crystal  symmetry  system  method  result
YBiCl6  #146  (0001) facet, against: GaAs  band alignment (HSE06, as a correction to r2SCAN+rVV10)  HSE06 CBO vs. GaAs 0.53 eV; HSE06 VBO for holes coming from GaAs 3.17 eV; HSE06 min(CBO, VBO) vs. GaAs 0.53 eV
YBi2O2Cl5  Cmcm  -  HSE06+D3  ΔEf -1.8 eV per atom
Sr4ScAl3O10  #30  -  DFT (r2SCAN)  volume 13 Å3/atom
WS2 doped to 10^19.9 cm⁻³ with niobium and grown at 900 °C with the anion chemical potential a fraction 0 of the way from the anion-poor to the anion-rich limit  -  -  HSE06 defect energies with mass action  log₁₀ of the free-hole density nh in cm⁻³ 18.87; log₁₀ solid solubility (cm⁻³) 20.09; supersaturation of the dopant -0.0973 eV
Si: the Si(001) surface with 2 Cl and 1 Si added, structure 87a110  -  -  Ours   (PBEsol)  net change in energy since the start -0.32 eV
ThNF  R-3m  -  vdW-DF3-opt2  net spin moment 0.0 μB per atom
YAgTe2  #156  -  hybrid DFT (HSE06)  calculated direct band gap 2.43 eV
MgCdSeTe/In2AsSb (anion first, ε = +0% in In2AsSb)  -  -  DFT (PBEsol)  magnitude of the lattice strain in the barrier layer 1.06 %
half-Heusler LuPdBi  -  -  hybrid DFT (HSE06)  calculated electronic band gap 0.0 eV
CaBeSi  #194  (10-10) facet  DFT (r2SCAN)  surface formation energy 1.1 J/m^2
ThPt2Ge2  #139  -  r2SCAN+rVV10  density ρ 13.42 g/cm^3; E_coh 6.24 eV per atom; N(EF) 0.44 per eV per atom
PdInCl7  #21  -  hybrid DFT (HSE06)  calculated direct band gap 2.26 eV